DFT results

## TlKCl₂ in P-3m1, in the unit cell of KTlBr₂
MACE-MPA-0 (machine-learned potential) results
elastic tensor component C44: 6.08 GPa
ν_VRH: 0.292
aggregate compressional wave velocity VP: 2.691 km s⁻¹
transverse elastic wave velocity in the polycrystal: 1.460 km s⁻¹
Debye temperature from elastic constants: 144.1 K

## MoHf₃C₄ in R-3m
PET-MAD-S 1.6 (machine-learned potential) results
elastic tensor component C44: 192.7 GPa
ν_VRH: 0.220
aggregate compressional wave velocity VP: 6.285 km s⁻¹
transverse elastic wave velocity in the polycrystal: 3.764 km s⁻¹
Debye temperature from elastic constants: 544.4 K